Na2GeO3 (sodium metagermanate) in Cmc21, No. 36, (001)-plane biaxial strain: -1.5% by r2SCAN -> maximum first-shell Ge–neighbour separation r_max 1.825 Å, out-of-plane strain ε⊥ for the (001) orientation 1.503 %
ordered Ge0.75Si0.25O2 in Cmmm, No. 65, (001)-plane biaxial strain: +1% by PBEsol -> maximum first-shell Ge–neighbour separation r_max 1.945 Å, out-of-plane strain ε⊥ for the (001) orientation -0.574 %
Ti5Nb5Ge6 in Amm2, No. 38 by PBEsol -> maximum first-shell Ge–neighbour separation r_max 3.160 Å
PbGeO2 in Cm, No. 8, at 0.5 GPa by rev-vdW-DF2 -> maximum first-shell Ge–neighbour separation r_max 1.978 Å, relative volume change -2.200 %
ordered Ge1.5Si1.5N4 in C2, No. 5, [100] axis strained uniaxially by +2.4% by PBE -> maximum first-shell Ge–neighbour separation r_max 1.886 Å, ⟨ε⊥⟩ -0.567 %
WGeSi in Amm2, +2% uniaxial strain along [010] by r2SCAN -> maximum first-shell Ge–neighbour separation r_max 2.736 Å, ⟨ε⊥⟩ -0.273 %
BaZrGe2 in Pmn21, No. 31, [010] axis strained uniaxially by -1% by LDA -> maximum first-shell Ge–neighbour separation r_max 3.216 Å, ⟨ε⊥⟩ 0.317 %
ordered PtGe0.5Si0.5 in Pmc21, No. 26, [010] axis strained uniaxially by -3% by PBE -> maximum first-shell Ge–neighbour separation r_max 3.011 Å, ⟨ε⊥⟩ 1.091 %
Pt2PdNiGe4 in Pm, No. 6, at 4.5 GPa by PBE -> maximum first-shell Ge–neighbour separation r_max 2.890 Å, relative volume change -3.027 %
ordered Sn0.125Si0.375Ge0.5 in Amm2, No. 38, (001)-plane biaxial strain: -1.2% by r2SCAN -> maximum first-shell Ge–neighbour separation r_max 2.568 Å, out-of-plane strain ε⊥ for the (001) orientation 0.874 %
ordered Si0.5Ge0.5 in Cm, No. 8, [010] axis strained uniaxially by -2.4% by PBEsol -> maximum first-shell Ge–neighbour separation r_max 2.456 Å, ⟨ε⊥⟩ 0.499 %
ZrTiSiGe in Pm, No. 6, at 8 GPa by PBEsol -> maximum first-shell Ge–neighbour separation r_max 3.223 Å, relative volume change -5.706 %
ordered NiGe0.5Si0.5 in Pmn21, No. 31, (001)-plane biaxial strain: +1% by PBEsol -> maximum first-shell Ge–neighbour separation r_max 2.775 Å, out-of-plane strain ε⊥ for the (001) orientation -1.122 %
ordered Sn0.5Ge0.5N in Ima2, No. 46 by PBE -> maximum first-shell Ge–neighbour separation r_max 1.925 Å
GeSi3O8 in Pmmm, -1.5% uniaxial strain along [001] by PBEsol -> maximum first-shell Ge–neighbour separation r_max 1.860 Å, ⟨ε⊥⟩ 0.154 %
RuNi3Ge2Si2 in Pm, -1% biaxial strain in the (001) plane by PBEsol -> maximum first-shell Ge–neighbour separation r_max 2.687 Å, out-of-plane strain ε⊥ for the (001) orientation 0.958 %
Mg2SnGeO6 in Cm, -0.8% biaxial strain in the (100) plane by PBEsol -> maximum first-shell Ge–neighbour separation r_max 1.856 Å, out-of-plane strain ε⊥ for the (100) orientation 0.883 %
Y2GeSiO7 in Cm, No. 8, (010)-plane biaxial strain: -0.75% by PBE -> maximum first-shell Ge–neighbour separation r_max 1.763 Å, out-of-plane strain ε⊥ for the (010) orientation 0.828 %
GeO2 (germanium(IV) oxide) in Pccn, No. 56, (001)-plane biaxial strain: +3% by r2SCAN -> maximum first-shell Ge–neighbour separation r_max 1.760 Å, out-of-plane strain ε⊥ for the (001) orientation -4.011 %
ordered Si2.5Ge0.5P4 in Pm, No. 6, (010)-plane biaxial strain: +1.5% by PBE -> maximum first-shell Ge–neighbour separation r_max 2.421 Å, out-of-plane strain ε⊥ for the (010) orientation -0.417 %
ordered PtGe0.125Si0.875 in Cm, No. 8, (010)-plane biaxial strain: +0.5% by PBE -> maximum first-shell Ge–neighbour separation r_max 2.939 Å, out-of-plane strain ε⊥ for the (010) orientation -0.533 %
Ti2SiGe3 in C222, -2% biaxial strain in the (001) plane by PBEsol -> maximum first-shell Ge–neighbour separation r_max 3.271 Å, out-of-plane strain ε⊥ for the (001) orientation 0.691 %
Ge2Si5C5 in Cm, No. 8, at 4.5 GPa by PBE -> maximum first-shell Ge–neighbour separation r_max 2.292 Å, relative volume change -3.234 %
GeSi2O6 in C222, No. 21, [010] axis strained uniaxially by +3% by PBE -> maximum first-shell Ge–neighbour separation r_max 1.749 Å, ⟨ε⊥⟩ -0.970 %
Ge5Se4Te in C2/m by r2SCAN (remark: doubtful) -> maximum first-shell Ge–neighbour separation r_max 2.997 Å
Na2In2GeS6 in Cc, No. 9, [001] axis strained uniaxially by +1.6% by PBEsol -> maximum first-shell Ge–neighbour separation r_max 2.242 Å, ⟨ε⊥⟩ -0.419 %
CrGe2S3 in Immm, -2.4% uniaxial strain along [001] by PBEsol -> maximum first-shell Ge–neighbour separation r_max 2.699 Å, ⟨ε⊥⟩ 0.762 %
ordered Ge0.375Si0.625 in Cm, No. 8, at 6 GPa by r2SCAN -> maximum first-shell Ge–neighbour separation r_max 2.394 Å, relative volume change -5.790 %
Ge4OS3 in Pm, No. 6, [010] axis strained uniaxially by -2.4% by rev-vdW-DF2 -> maximum first-shell Ge–neighbour separation r_max 2.542 Å, ⟨ε⊥⟩ 1.212 %
PtNiGe2 in P21/m, No. 11, (001)-plane biaxial strain: -1% by PBE -> maximum first-shell Ge–neighbour separation r_max 2.834 Å, out-of-plane strain ε⊥ for the (001) orientation 1.157 %
Zr4GeSb7 in Pm, No. 6, (001)-plane biaxial strain: -1.6% by r2SCAN -> maximum first-shell Ge–neighbour separation r_max 3.043 Å, out-of-plane strain ε⊥ for the (001) orientation 0.993 %
Zn2GeSiN4 in P21, No. 4, [100] axis strained uniaxially by -1% by PBE -> maximum first-shell Ge–neighbour separation r_max 1.876 Å, ⟨ε⊥⟩ 0.242 %